Simulation summary

Task: estimate the r2SCAN result for an O atom (bonded to 3 Ga; 3.49 Å from the defect) at interstitial H (charge -1; as a hydroxyl; nearest metals Ga at 2.5 Å, In at 2.6 Å, Ga at 2.7 Å, Ga at 3.0 Å and Ga at 3.1 Å) in amorphous In-Ga mixed oxide with a molar In-to-Ga ratio of 1:5 (remark: such values missed their lab check; a learned potential made the glass; metals trap two of the electrons, and in HSE06 such forms are almost never as stable as charge +1).
Answer: quadrupole coupling C_Q of ¹⁷O -5.09 MHz and field-gradient asymmetry η 0.76

Q: What does HSE06 on r2SCAN geometries give for an O atom (bonded to 1 In and 2 Zn; to 1 In, 1 Ga and 2 Zn without the defect; 2.80 Å from the defect) at an O vacancy holding one H (charge +1; as H on metal; the missing O was bonded to 1 In, 1 Ga and 1 Zn; nearest metals Ga at 1.9 Å, Zn at 2.3 Å, In at 2.6 Å, Zn at 3.0 Å and In at 3.5 Å) in amorphous mixed oxide of indium, gallium and zinc in the atomic proportions 4:2:3 (remark: such values missed their lab check; a learned potential made the glass)?
A: The quadrupole coupling C_Q of ¹⁷O is 3.86 MHz.

Q: What does r2SCAN give for an O atom (bonded to 1 In, 1 Ga and 1 Zn; 3.89 Å from the defect) at interstitial H (charge -1; as H on metal; nearest metals Zn at 1.6 Å, Zn at 1.8 Å, In at 2.7 Å, In at 2.7 Å and Zn at 3.2 Å) in amorphous InGaZnO4 (remark: such values missed their lab check; a learned potential made the glass; usually not the lowest form at this charge; includes a lasting rearrangement of the glass)?
A: The quadrupole coupling C_Q of ¹⁷O is 3.48 MHz and the field-gradient asymmetry η is 0.65.

Q: What does LAK on r2SCAN geometries give for an O atom (bonded to 3 Ga; 2.92 Å from the defect) at an O vacancy holding one H (charge -1; as H on metal; the missing O was bonded to 3 Ga; nearest metals Ga at 1.3 Å, Ga at 1.6 Å, Ga at 2.6 Å, Ga at 3.5 Å and Ga at 3.5 Å) in amorphous Ga2O3 (remark: such values missed their lab check; a learned potential made the glass; metals trap two of the electrons, and in HSE06 such forms are almost never as stable as charge +1)?
A: The quadrupole coupling C_Q of ¹⁷O is 6.19 MHz.

Task: estimate the r2SCAN with semicore states result for an O atom (bonded to 3 In at 2.02 to 2.16 Å) in amorphous mixed oxide of indium, gallium and zinc in the atomic proportions 2:1:1 (no defects, quench #4) (remark: such values missed their lab check; a learned potential made the glass).
Answer: quadrupole coupling C_Q of ¹⁷O 4.48 MHz

Q: What does r2SCAN give for an O atom (bonded to 1 Ga and 3 Zn; 2.69 Å from the defect) at an O vacancy holding one H (charge +1; as H on metal; the missing O was bonded to 1 In, 2 Ga and 1 Zn; nearest metals Ga at 1.8 Å, Zn at 1.9 Å, In at 2.6 Å, Ga at 2.9 Å and Ga at 3.3 Å) in amorphous mixed oxide of indium, gallium and zinc in the atomic proportions 1:3:6 (remark: such values missed their lab check; a learned potential made the glass; includes a lasting rearrangement of the glass)?
A: The quadrupole coupling C_Q of ¹⁷O is -2.60 MHz and the field-gradient asymmetry η is 0.46.

Task: estimate the HSE06 on r2SCAN geometries result for an O atom (bonded to 3 In and 1 Zn; 2.83 Å from the defect) at an O vacancy holding one H (charge +1; as H on metal; the missing O was bonded to 4 In; nearest metals In at 2.1 Å, In at 2.1 Å, In at 2.4 Å, In at 2.5 Å and In at 3.6 Å) in amorphous In-Zn mixed oxide with a molar In-to-Zn ratio of 1:1 (remark: such values missed their lab check; a learned potential made the glass).
Answer: quadrupole coupling C_Q of ¹⁷O 2.10 MHz

Q: What does HSE06 on r2SCAN geometries give for an O atom (neighbours Zn at 1.88 Å (which has 4 O), Zn at 1.93 Å (4 O), In at 2.07 Å (5 O); 3.32 Å from the defect) at an O vacancy (charge 0; the missing O was bonded to 3 In; nearest metals In at 1.8 Å, In at 1.9 Å, In at 2.3 Å, Zn at 3.1 Å and Zn at 3.2 Å) in amorphous In-Zn mixed oxide with a molar In-to-Zn ratio of 1:5 (remark: such values missed their lab check; a learned potential made the glass)?
A: The quadrupole coupling C_Q of ¹⁷O is 4.43 MHz and the field-gradient asymmetry η is 0.54.

Task: estimate the HSE06 on r2SCAN geometries result for an O atom (bonded to 4 Zn; 3.86 Å from the defect) at an O vacancy holding two H (charge 0; as two H on metals; the missing O was bonded to 1 Ga and 2 Zn; nearest metals Zn at 1.8 Å, Zn at 1.9 Å, Ga at 2.4 Å, Zn at 3.3 Å and Ga at 3.3 Å) in amorphous mixed oxide of indium, gallium and zinc in the atomic proportions 1:1:4 (remark: such values missed their lab check; a learned potential made the glass; the sign means little, as η is near 1).
Answer: quadrupole coupling C_Q of ¹⁷O 2.44 MHz

Q: What does r2SCAN give for an O atom (bonded to 2 In and 2 Zn; 3.60 Å from the defect) at interstitial H (charge -1; as H on metal; nearest metals Ga at 1.6 Å, In at 2.2 Å, Zn at 3.2 Å, Zn at 3.3 Å and Zn at 3.3 Å) in amorphous mixed oxide of indium, gallium and zinc in the atomic proportions 3:1:2 (remark: such values missed their lab check; a learned potential made the glass; usually not the lowest form at this charge)?
A: The quadrupole coupling C_Q of ¹⁷O is 2.55 MHz and the field-gradient asymmetry η is 0.09.

Q: What does LAK on r2SCAN geometries give for an O atom (bonded to 3 In and 1 Ga; 2.90 Å from the defect) at interstitial H (charge -1; as H on metal; nearest metals In at 1.9 Å, In at 2.0 Å, Zn at 2.5 Å, Ga at 2.7 Å and Zn at 3.1 Å) in amorphous mixed oxide of indium, gallium and zinc in the atomic proportions 2:2:1 (remark: such values missed their lab check; a learned potential made the glass; usually not the lowest form at this charge; includes a lasting rearrangement of the glass)?
A: The quadrupole coupling C_Q of ¹⁷O is 1.55 MHz.

Q: What does LAK on r2SCAN geometries give for an O atom (bonded to 3 In; 2.75 Å from the defect) at an O vacancy holding one H (charge -1; as H on metal; the missing O was bonded to 3 In; nearest metals In at 1.4 Å, In at 1.9 Å, In at 2.3 Å, In at 3.1 Å and In at 3.8 Å) in amorphous In2O3 (remark: such values missed their lab check; a learned potential made the glass; metals trap two of the electrons, and in HSE06 such forms are almost never as stable as charge +1)?
A: The quadrupole coupling C_Q of ¹⁷O is 3.95 MHz.

Q: What does HSE06 on r2SCAN geometries give for an O atom (bonded to 3 In and 1 Ga at 1.85 to 2.37 Å) in amorphous mixed oxide of indium, gallium and zinc in the atomic proportions 1:1:2 (no defects, quench #3) (remark: such values missed their lab check; a learned potential made the glass)?
A: The quadrupole coupling C_Q of ¹⁷O is -3.42 MHz.